Calculations on a (11-20)-oriented surface of CsClF6 [No. 148] (15.8-Å-thick slab) with r²SCAN-L yield a theoretical band gap of 3.24 eV.
With r2SCAN meta-GGA, we obtain for the (10-10) surface of MgScPt [P-62m] (18.4 Å film) a theoretical band gap of 0.00 eV.
Calculations on CaMgP2Te6 [R3] with HSE06+D3 yield a theoretical band gap of 2.08 eV.
Calculations on La3ZnIn2 [P-3m1] with HISS yield a theoretical band gap of 0.00 eV.
Calculations on Y4Cu4O4SeS3 [No. 107] with HSE06 hybrid DFT yield a theoretical band gap of 2.60 eV.
With evGW0@r²SCAN, we obtain for Al2BN3 [No. 38] a theoretical band gap of 4.47 eV.
Calculations on a (110)-oriented film of Sr4Ca3 (t_film ≈ 10 Å, surface ∥ parent {110}_cubic, outermost Ca → Y) with HSE06 hybrid DFT yield a theoretical band gap of 0.00 eV.
With DFT (PBEsol), we obtain for a (0 0 1)-oriented surface of Mn2Ge [No. 139] (18.4-Å-thick slab) a theoretical band gap of 0.00 eV.